Computed values

formula	symmetry	theory	result
AlGaInP3	Cc, No. 9	GFN1-xTB (tight binding)	arithmetic mean of the Voigt and Reuss shear moduli 34.42 GPa; modulus of elasticity (Hill average) 89.03 GPa; Hill-averaged Poisson ratio 0.293; Vickers hardness (empirical model) 5.197 GPa; isotropic aggregate VP 5.677 km/s; shear sound speed (polycrystalline) 3.069 km/s
Cd2ZnPbSe2Te2	Cm, No. 8	PET-OMAD-S (machine-learned potential)	arithmetic mean of the Voigt and Reuss shear moduli 13.02 GPa; modulus of elasticity (Hill average) 34.75 GPa; Γ-point frequency of the computational cell's topmost phonon branch 207.4 cm⁻¹; mixing energy relative to PbCd3Se2Te2 and PbZn3Se2Te2 in the Cm structure -8.277 meV atom⁻¹; Hill-averaged Poisson ratio 0.335; isotropic aggregate VP 2.897 km/s
RuWSi2	P-6m2, No. 187	PET-OMAD-S (machine-learned potential)	arithmetic mean of the Voigt and Reuss shear moduli 92.63 GPa; modulus of elasticity (Hill average) 244.0 GPa; c11 266.4 GPa; c12 165.6 GPa; c13 199.3 GPa; c33 402.7 GPa
SnAuPdSc	F-43m, No. 216	PET-MAD-S 1.6 (machine-learned potential)	arithmetic mean of the Voigt and Reuss shear moduli 16.20 GPa; modulus of elasticity (Hill average) 46.12 GPa; c11 102.9 GPa; c12 99.08 GPa; c44 45.17 GPa; Hill-averaged Poisson ratio 0.423
YTaN2O	Ima2	SevenNet-0 (machine-learned potential)	arithmetic mean of the Voigt and Reuss shear moduli 80.29 GPa; modulus of elasticity (Hill average) 212.3 GPa; Hill-averaged Poisson ratio 0.322; isotropic aggregate VP 6.088 km/s; shear sound speed (polycrystalline) 3.119 km/s; θD from the mean sound velocity 446.6 K
CuAsSe	P-3m1, No. 164	PET-OMat-S (machine-learned potential)	arithmetic mean of the Voigt and Reuss shear moduli 18.56 GPa; modulus of elasticity (Hill average) 50.78 GPa; c11 90.90 GPa; c12 59.94 GPa; c13 40.43 GPa; c33 113.9 GPa
In2SrBa2As2P2	Cm, No. 8	PET-MAD-S 1.6 (machine-learned potential)	arithmetic mean of the Voigt and Reuss shear moduli 22.57 GPa; modulus of elasticity (Hill average) 57.08 GPa; Γ-point frequency of the computational cell's topmost phonon branch 298.6 cm⁻¹; mixing energy relative to Ba2SrIn2As4 and Ba2SrIn2P4 in the C2/m structure 2.344 meV atom⁻¹; Hill-averaged Poisson ratio 0.265; isotropic aggregate VP 3.732 km/s
Sn8Ru3Co	P422, No. 89	MACE-MPA-0 (machine-learned potential)	arithmetic mean of the Voigt and Reuss shear moduli 50.63 GPa; modulus of elasticity (Hill average) 132.7 GPa; c11 203.8 GPa; c12 80.27 GPa; c13 74.99 GPa; c33 183.8 GPa
RhIrTi4	P4/mmm, No. 123	MACE-MPA-0 (machine-learned potential)	arithmetic mean of the Voigt and Reuss shear moduli 78.99 GPa; modulus of elasticity (Hill average) 210.2 GPa; c11 307.2 GPa; c12 164.1 GPa; c13 154.8 GPa; c33 297.9 GPa
Cu2Pt3La	P6/mmm, No. 191	MACE-MPA-0 (machine-learned potential)	arithmetic mean of the Voigt and Reuss shear moduli 61.62 GPa; modulus of elasticity (Hill average) 162.5 GPa; c11 244.4 GPa; c12 110.4 GPa; c13 96.65 GPa; c33 245.9 GPa
VMoAs2	P-3m1	MACE-MPA-0 (machine-learned potential)	arithmetic mean of the Voigt and Reuss shear moduli 111.8 GPa; modulus of elasticity (Hill average) 274.6 GPa; c11 246.2 GPa; c12 87.66 GPa; c13 130.9 GPa; c33 377.0 GPa
AlGaIn3As5	R3m, No. 160	PET-OMAD-S (machine-learned potential)	arithmetic mean of the Voigt and Reuss shear moduli 27.84 GPa; modulus of elasticity (Hill average) 71.79 GPa; c11 98.64 GPa; c12 37.29 GPa; c13 32.71 GPa; c33 108.8 GPa
InLi2RbBr6	R-3, No. 148	PET-MAD-S 1.6 (machine-learned potential)	arithmetic mean of the Voigt and Reuss shear moduli 7.43 GPa; modulus of elasticity (Hill average) 19.00 GPa; c11 32.78 GPa; c12 9.96 GPa; c13 6.94 GPa; c33 20.19 GPa
Hg2CdSeTe2	I-4m2, No. 119	LDA	arithmetic mean of the Voigt and Reuss shear moduli 14.29 GPa; modulus of elasticity (Hill average) 39.05 GPa; c11 74.37 GPa; c12 30.64 GPa; c13 43.03 GPa; c33 58.02 GPa
In3BN4	P-43m, No. 215	PET-OMat-S (machine-learned potential)	arithmetic mean of the Voigt and Reuss shear moduli 78.10 GPa; modulus of elasticity (Hill average) 200.0 GPa; c11 222.5 GPa; c12 116.7 GPa; c44 101.4 GPa; Hill-averaged Poisson ratio 0.281
CuNb5	Cmmm, No. 65	PET-OMat-S (machine-learned potential)	arithmetic mean of the Voigt and Reuss shear moduli 41.15 GPa; modulus of elasticity (Hill average) 113.9 GPa; Hill-averaged Poisson ratio 0.384; isotropic aggregate VP 5.099 km/s; shear sound speed (polycrystalline) 2.212 km/s; θD from the mean sound velocity 287.2 K